DFT results

Within HSE06 ΔSCF on r²SCAN geometries, a Si vacancy in zircon-type ZrSiO₄ (charge -4, atom: Zr with 8 O at 2.01 to 2.60 Å, 2.7 Å from the defect) (remark: such values missed their lab check, which had only other elements) is found to have a change in zirconium 3d binding energy from its perfect-crystal value of -1.93 eV.